Computed values

Pd3AsSe [C2/m], (001) surface, 12.8 Å film / PET-OMAD-S (machine-learned potential) / surface energy: 0.47 J/m²
tetragonal Pd5Cu4 [I4/mmm], (101) slab, 13.4 Å film / WC (remark: doubtful: it includes the strain energy of another functional's geometry) / surface energy: 2.02 J/m²
Mg4Pt2PdAu [R-3m], (10-10) surface, 3.9 Å film / r²SCAN+SOC (remark: doubtful: it includes the strain energy of another functional's geometry) / surface energy: 1.36 J/m²
tetragonal Ag2CuSnSe4 [I-4], (100) slab, 14.7 Å film / HSEsol (remark: doubtful: it includes the strain energy of another functional's geometry) / surface energy: 0.48 J/m²
rhombohedral AuSn2Sb [R3m], (11-20) slab, 4.1 Å film / BEEF-vdW (remark: doubtful: it includes the strain energy of another functional's geometry) / surface energy: 0.33 J/m²
orthorhombic La2Rh2Au [Cmmm], (110) slab, 3.8 Å film / r²SCAN / surface energy: 1.05 J/m²
tetragonal LaCoSi3 [I4mm], (100) slab, 8.3 Å film / GGA-PBEsol / surface energy: 1.43 J/m²
rhombohedral CdHgS2 [R3m], (11-20) slab, 4.1 Å film / PET-OMAD-S (machine-learned potential) / surface energy: 0.27 J/m²
tetragonal Ir2Rh [I4/mmm], (100) slab, 5.4 Å film / DFT-LDA / surface energy: 3.89 J/m²
Ag2Al [C2/c], (100) surface, 14.2 Å film / HSE (remark: doubtful: it includes the strain energy of another functional's geometry) / surface energy: 0.98 J/m²
trigonal Hf3TiBi2P2 [P3m1], (11-20) slab, 3.8 Å film / HSE (remark: doubtful: it includes the strain energy of another functional's geometry) / surface energy: 1.03 J/m²
hexagonal Pt3Pd [P63/mmc], (0001) slab, 4.6 Å film / MACE-MPA-0 (machine-learned potential) / surface energy: 1.39 J/m²
rhombohedral CuCrS2 (copper chromium disulfide) [R3m], (11-20) slab, 3.5 Å film / SevenNet-l3i5 (machine-learned potential) / surface energy: 0.38 J/m²
Ba2AgO4 [I4/mmm], (001) surface, 19.3 Å film / GGA-PBEsol / surface energy: 0.50 J/m²
tetragonal YPt2GaGe [P4/nmm], (100) slab, 4.1 Å film / r²SCAN / surface energy: 1.17 J/m²
hexagonal La3IrSn3Ge2 [P-62m], (10-10) slab, 13.2 Å film / GGA-PBEsol (remark: doubtful: the cells may differ in a second way, such as a distortion that only some of them made, so their differences needn't come from the stated change) / surface energy: 0.69 J/m²